Calculated properties

Formula & Space group & Functional & net magnetic moment μ [μ_B/atom] \\
\hline
Y$_4$Mn$_3$ZnO$_{12}$ & P-1 & PBE+U & 0.55 \\